Calculated properties

[hybrid DFT (HSE06)] V_Si near the nitrided SiO2/4H-SiC interface on the polar faces, 0.6 Å into the 4H-SiC from interface 1, the Si face, (0001), of 4H-SiC against nitrided SiO2, at a site bonded to 3 C + 1 N (remark: one site in one model; the defect moves or rebonds away from this site; this method missed its lab check): effective correlation energy U (charge +1) = 0.48 eV
[PBEsol on HSE06 geometries] diamond cubic Si in Fd-3m, nearest-neighbor Pt_Si–Na_i pair, charge 0, spin 1/2, about C1 symmetry, nucleus: Si with 4 Si at 2.35 to 2.50 Å and 1 Na at 2.74 Å, 3.89 Å from the atom with the most spin (remark: the ground state is unsure; the isotropic part lacks core polarization): isotropic ²⁹Si hyperfine coupling a = -20.2 MHz, axial ²⁹Si hyperfine coupling b (A∥ = a + 2b) = -2.94 MHz